Task: estimate the hybrid DFT (HSE06) result for a pair made of substitutional N on the O site and substitutional Zr on the La site in hexagonal lanthanum sesquioxide (charge +3, spin 1/2, on the O site with 4 La at a mean 2.39 Å, about C1 symmetry, nucleus: O with 1 Zr at 2.14 Å and 4 La at 2.70 to 2.94 Å, 2.73 Å from the atom with the most spin).
Answer: p-projected spin magnetization within the atom's PAW sphere 0.019 electrons

Q: What does rev-vdW-DF2 give for Ni_2 cluster on the clean InP(110) surface (lowest form found, including any reaction with the surface) (remark: the same calculation in r2SCAN+rVV10 missed its lab check; an atom lies within the surface; includes the cost of raising sunken adatoms to the surface; it reacts with the surface, and a lower structure may well be missing)?
A: The energy per atom to break the cluster up completely into isolated adatoms on the surface is 0.69 eV.

Task: estimate the LAK on r2SCAN geometries result for an In atom (bonded to 5 O; 3.16 Å from the defect) at interstitial H (charge +1; as a hydroxyl; nearest metals Zn at 2.3 Å, In at 2.6 Å, In at 2.7 Å, In at 2.8 Å and In at 3.0 Å) in a-In-Zn-O (cation ratio In:Zn = 2:1) (remark: such values missed their lab check, which had only other elements; a learned potential made the glass).
Answer: ¹¹⁵In C_Q 179 MHz

Q: What does DFT (r2SCAN) give for a pair made of substitutional C on the Si site and a H interstitial defect in quartz (silicon(IV) oxide) [P3_221] (net spin 0 μB at charge +1 and 1 μB at charge 0, in a metastable form at charge +1) (remark: it has rearranged away from the named sites; one charge is never the lowest (negative U); one vibration describes it poorly; from an extrapolated curve; such barriers missed their lab check, and real ones can be far lower)?
A: The Eb,n (classical, CC diagram, q = +1 before capture) is 0.18 eV.

Task: estimate the ωB97X-D3(BJ) result for gaseous Cr(C2H4)(CO)5 (name: pentacarbonyl(ethylene)chromium).
Answer: net atomic charge of chromium in the Hirshfeld scheme 0.21 e, total Hirshfeld charge of the C2H4 fragment 0.04 e, minimum Hirshfeld fragment charge of one carbonyl ligand -0.07 e and most positive Hirshfeld fragment charge of any coordinated CO -0.04 e

Q: What does DFT (r2SCAN) give for Zn2SnO4 (P4122) doped with W on 3.12% of the Zn sites (7.7×10²⁰ cm⁻³) (periodic array of neutral dopants, site beside 6 O, at the undoped r2SCAN lattice, site symmetry 2, no spin-orbit coupling) (remark: not checked against measurements)?
A: The doping-induced shift of the lowest majority-spin CBM sublevel is -0.063 eV, the spectral weight of the lowest CBM-derived majority-spin level is 92 %, the doping-induced shift of the second-lowest majority-spin CBM sublevel is 0.295 eV and the share of spectral weight in the second-lowest sublevel of the split CBM, majority spin is 7 %.

Q: What does r2SCAN+rVV10 give for one Se atom on free-standing monolayer 1H-MoS2 with two S vacancies, one in each face and as close as they can be (at the transition state for passing through) (remark: bonds of the sheet break open)?
A: The harmonic wavenumber ν̃ of the highest-frequency guest mode (rigid membrane) is 314 1/cm, the frozen-sheet ν̃_harm of the 2nd highest guest mode is 313 1/cm and the 3rd highest normal-mode wavenumber of the guest with the substrate frozen, imaginary modes negative is -128 1/cm.

Q: What does HSE06 on r2SCAN geometries give for a Zn atom (bonded to 4 O; to 5 O without the defect; 3.50 Å from the defect) at an O vacancy with one H 2.8 Å away (charge -1; as H on metal; the missing O was bonded to 3 In; the metals nearest to the vacant site are In at 1.9 Å, In at 2.0 Å, In at 2.5 Å, In at 3.1 Å and In at 3.2 Å) in amorphous In-Ga-Zn oxide (In:Ga:Zn = 4:2:3) (remark: such values missed their lab check; a learned potential made the glass; metals trap two of the electrons, and in HSE06 such forms are almost never as stable as charge +1; the sign means little, as η is near 1)?
A: The zinc-67 quadrupolar coupling C_Q is -14.2 MHz.

Q: What does RPBE//rev-vdW-DF2 give for the reaction RuCp2* → Ru(cyclo[CCHCHCHCH])(Cp)* + H* on Ru(10-15) precovered with 8.9 O per nm² (1.69 nm² cell) (remark: the layer has a lower arrangement that the search missed; the layer rearranges into a higher form than its reference, and a lower one may exist; the search may have missed a lower arrangement of the layer; it binds differently on the clean surface)?
A: The ETS(covered) − ETS(clean), both relative to the gas phase is 2.78 eV.

Q: What does HISS give for Ir on Zr's site in monoclinic ZrO2 [P21/c] (net spin 1 μB at charge -2 and 0 μB at charge -3) (remark: one charge is never the lowest (negative U); this method missed its lab check)?
A: The transition level ε(2−/3−) measured from the VBM is 4.77 eV and the transition level ε(2−/3−) measured down from the CBM is 1.37 eV.

Q: What does PBEsol ΔSCF on r2SCAN+rVV10 geometries give for a surface O atom (bonded to 2 Ga, and to Hf of the adsorbate; 0.5 Å above the adsorbate-free surface's top heavy atom) beside intact adsorbed HfCl4 on clean β-Ga2O3(010) slab (coverage 0.73 per nm²) (remark: its lab check passed, but had no case like this; the surface is metastable, as it has a lower form; at best metastable, as a reacted form is lower; a bond of the surface opens)?
A: The binding energy Eb of the oxygen 1s level with respect to the vacuum level of the surface without adsorbates (calibrated to one measured line) is 537.30 eV and the ΔEB(O 1s) relative to the substrate line is 0.88 eV.

Q: What does DFT (PBEsol) give for polar orthorhombic (Pca21) ZrO2 with Ca on 6.25% of the cation sites and compensating vacancies on 3.12% of the O sites ((001) film at 0% biaxial strain, one quasi-random Zr30Ca2O62 cell, single domain, axis 1 the long one and 3 along the polarization as counted from fluorite) (remark: not checked against measurements; the polar phase is strongly distorted)?
A: The effective piezoelectric coefficient d33,f of a clamped film along the film normal is 0.48 pm/V.

Q: What does rev-vdW-DF2 with HSE06 band edges give for substitutional Sc on the In site in AlInP2 [P-4m2] (with the pure elements as reservoirs) (remark: not checked against measurements)?
A: The ΔHf (EF = E_VBM + Eg/2) is -1.25 eV and the favored charge state for the Fermi level at the gap center is 0.00 e.

Task: estimate the DFT (r2SCAN) result for an O atom (bonded to 2 Ga and 1 Zn; 3.00 Å from the defect) at an O vacancy (charge 0; the missing O was bonded to 3 Ga; nearest metals Ga at 1.4 Å, Ga at 2.2 Å, Ga at 2.8 Å, Zn at 3.3 Å and Ga at 3.3 Å) in a-Ga-Zn-O (cation ratio Ga:Zn = 2:1) (remark: not checked against measurements; a learned potential made the glass; with the core hole its sign may differ).
Answer: initial-state contribution to the O 1s binding energy shift from the average over O atoms in the defect-free film -0.06 eV and initial-state contribution to the O 1s binding energy shift, referenced to the same atom with no defect present -0.21 eV

Q: What does DFT (r2SCAN) give for Cu at the Σ9 (114)[1-10] symmetric tilt grain boundary in fcc Rh (0.82 solute atoms per nm²) (remark: this method missed its lab check)?
A: The energy change on moving the solute from its most stable bulk Rh site to the most stable segregation site (negative if bound) is -0.25 eV.

Task: estimate the r2SCAN+rVV10 result for an N atom (in C6H18N3Sn; bonded to 2 C and Sn; one of 3 alike) of the adsorbed product of the step O-H* + Sn(NMe2)4 → O-Sn(NMe2)3* + HNMe2 on Si(100)(2×1) with 0.5 ML OH and 0.5 ML H paired on each dimer, with OH confined to one side of the row (coverage 0.85 per nm²) (remark: the surface is metastable, as it has a lower form; the product may have lower forms).
Answer: N–C bond length 1.45 angstrom, N–Sn bond length 2.00 angstrom and height h above the top non-H atom of the adsorbate-free slab 2.5 angstrom

Task: estimate the HISS result for a H interstitial defect in rutile titanium(IV) oxide (net spin 0 μB at charge +1 and 1 μB at charge 0) (remark: depends on the cell's size; the host also self-traps holes; such values missed their lab check).
Answer: vertical emission energy for radiative hole capture at charge state 0 2.22 eV

Q: What does hybrid DFT (HSE06) give for defect complex of an oxygen vacancy and an added hydrogen atom near the a-Al2O3/a-InGa3Zn2O8 heterointerface (2.0 Å into the amorphous Al2O3 from interface 1) (remark: one site in one model; the defect moves or rebonds away from this site; an unsure charge correction; a lower structure may be missing; the passivant doesn't stay bonded at the defect; binding against interstitial H probably comes from the glass's unlike sites, not an attraction; includes a wider rearrangement of the stack; not checked against measurements)?
A: The hydrogen binding energy with respect to interstitial H 4.1 Å into amorphous Al2O3 (positive = bound), Fermi level in the middle of the amorphous InGa3Zn2O8 band gap is 0.35 eV.

Q: What does hybrid DFT (HSE06) give for a (V_N + 2F) defect near the interface of Si3N4 on the polar surfaces of Al0.25Ga0.75N (1.4 Å into the Al0.25Ga0.75N from interface 1, the metal face, (0001), of Al0.25Ga0.75N against Si3N4) (remark: one site in one model; shallow levels aren't counted)?
A: The stable charge state at the VBM of Al0.25Ga0.75N is 1 e and the favored charge state under n-type-limit conditions, EF = EC of Al0.25Ga0.75N is -1 e.

Task: estimate the r2SCAN+rVV10 result for antipolar orthorhombic Hf0.5Zr0.5O2 (space group Pbca) with an anion-site N fraction of 3.12% and a compensating O-site vacancy fraction of 1.56% (clamped to the polar phase's (111) plane at -2% biaxial strain, in its own lowest orientation, one quasi-random Hf16Zr16O61N2 cell) (remark: not checked against measurements).
Answer: smallest pseudocubic lattice constant 5.000 angstrom, pseudocubic lattice parameter bpc, with apc ≤ bpc ≤ cpc 5.048 angstrom and longest pseudocubic lattice parameter 5.200 angstrom

Q: What does PBEsol on HSE06 geometries give for an O vacancy (charge +2; 5.3 Å into the amorphous Al2O3 from the interface at the C face (000-1) of 4H-SiC; nearest its centre are Al at 2.0 Å, O at 2.2 Å and O at 2.5 Å) in a stack of Al2O3 on a 4H-SiC(0001) substrate (remark: atoms' shifts narrowly missed their lab check; one small model of the interface; includes a wider rearrangement of the stack)?
A: The initial-state O 1s XPS shift produced by the defect at a single atomic site 3.3 Å from its center is 0.25 eV, the defect-induced chemical shift of the oxygen 1s binding energy (initial state, one atom, lower-valued of 2 environments at 3.4 Å from the defect centre) is 0.34 eV, the defect-induced chemical shift of the oxygen 1s binding energy (initial state, one atom, higher-valued of 2 environments at 3.4 Å from the defect centre) is 0.91 eV, the initial-state Al 2p XPS shift produced by the defect at a single atomic site 3.5 Å from its center is 0.51 eV and the initial-state O 1s XPS shift produced by the defect at a single atomic site 3.6 Å from its center is 0.50 eV.

Q: What does optB88-vdW//rev-vdW-DF2 give for cleavage of the Al–EtCp bond in adsorbed Al(CH3CH(CH2)CH3)2(EtCp) to give Al(CH3CH(CH2)CH3)2* + EtCp* on NiAl(100), Al-terminated (remark: the same calculation in rev-vdW-DF2 missed its lab check; the path may not begin at the reactant's pose; further bonds break past the saddle)?
A: The transition-state energy referenced to the vapour-phase reactant is -2.43 eV.

Task: estimate the hybrid DFT (HSE06) result for substitutional H on the O site in tetragonal perovskite barium metatitanate (on the 1b site with 2 Ti neighbours at a mean 2.05 Å) (remark: the perfect host is probably unstable at 0 K; the host's gap is unsure; this method missed its lab check).
Answer: transition level ε(+/0) measured down from the CBM 0.23 eV

Q: What does r2SCAN ΔSCF on HSE06 geometries give for a Si atom (bonded to 4 Si at 2.34 to 2.43 Å; 2.3 Å from the defect's centre; 2.0 Å into the Si from the interface) at a Si vacancy (charge -1; spin moment 1 μB; 3.4 Å into the Si from the interface) in a stack of fully strained Si0.5Ge0.5 on Si(001) (remark: atoms' shifts narrowly missed their lab check; one small model of the interface; the mean of any spin-split line; atoms move off their sites; the frozen core made Si's shifts 12% too large in test molecules)?
A: The Si 2p core-level shift (CLS) referenced to the same atom in the defect-free cell is -0.36 eV.

Q: What does DFT (r2SCAN) give for Sn_Cu at the (112)[1-10] symmetric tilt grain boundary in θ-CuAl2 (substituting on the most open Cu site, one solute atom per 0.83 nm²) (remark: not checked against measurements)?
A: The segregation energy relative to a substitutional site in bulk CuAl2 (negative = favorable segregation) is -0.38 eV.

Task: estimate the RPBE on r2SCAN geometries result for an Be atom occupying an W site in amorphous W36Si14N50 (mean over sites) (remark: not checked against measurements; a learned potential made the glass).
Answer: ΔE_sub, reference: bulk Be, bulk W -1.04 eV

Task: estimate the rev-vdW-DF2 with HSE06 band edges result for substitutional vanadium on the Y site in trigonal yttrium oxide fluoride (with the pure elements as reservoirs) (remark: not checked against measurements).
Answer: ΔHf (EF = E_VBM + Eg/2) 4.89 eV and favored charge state for the Fermi level at the gap center 1 e

Q: What does rev-vdW-DF2 give for an ordered monolayer of the thiol C18H38S (R-SH → RS* + H*, R = octadecyl, H* on a surface anion) on rutile GeO2, clean (110) surface (3.74 molecules per nm², 2 per cell) (remark: not checked against measurements; sensitive to the slab's thickness)?
A: The ΔE_rxn per molecule (vs uncoated surface + gas, negative if favourable) is -2.70 eV and the areal reaction energy ΔE/A (uncoated surface and gas as reference, ΔE < 0 favorable) is -10.1 eV/nm².

Task: estimate the DFT (r2SCAN) result for an O atom (bonded to 1 In, 1 Ga and 2 Zn; 3.03 Å from the defect) at an O vacancy (charge +2; the missing O was bonded to 4 In; nearest metals In at 2.3 Å, In at 2.4 Å, In at 2.4 Å, Zn at 2.8 Å and In at 3.3 Å) in a-InGaZnO (In:Ga:Zn = 1:1:2) (remark: such values missed their lab check; a learned potential made the glass; includes a lasting rearrangement of the glass).
Answer: ¹⁷O QCC (C_Q) -3.18 MHz and asymmetry ηQ of the quadrupole coupling tensor 0.57

Q: What does RPBE give for diffusion of the interstitial H along the coincidence interface of Al-terminated θ-CuAl2(001) with N-terminated WC-type TaN(0001) (matched at 3:15 surface cells, rotated by 15°, TaN strained by 0.1% and -3.7%) (remark: the same calculation in r2SCAN missed its lab check; an idealized interface)?
A: The segregation energy relative to the same defect in bulk CuAl2 (negative = favourable) is -0.44 eV.

Task: estimate the BEEF-vdW on rev-vdW-DF2 geometries result for an ordered monolayer of the phosphonic acid C12H27O3P (R-PO(OH)2 → RPO3H* + ½ H2, R = dodecyl) on bare Ag(111) (remark: not checked against measurements; a small difference, which magnifies errors).
Answer: differential reaction energy per molecule from 3.47 to 3.97 molecules/nm² (negative = favorable) -1.8 eV and differential reaction energy per molecule from 3.97 to 4.63 molecules/nm² (negative = favorable) 0.0 eV

Q: What does BEEF-vdW on rev-vdW-DF2 geometries give for an ordered monolayer of the phosphonic acid C6H7O3P (R-PO(OH)2 → RPO3H* + ½ H2, R = phenyl) on bare CoSi2(111), ending in a Si-Co-Si trilayer (4.1 molecules per nm², 2 per cell) (remark: this kind of calculation missed its lab check; such changes were mostly too negative; a proton has passed between the heads, so the equation gives their average form; includes a rearrangement of the surface)?
A: The work-function modification Δϕ due to the coating is -2.75 eV.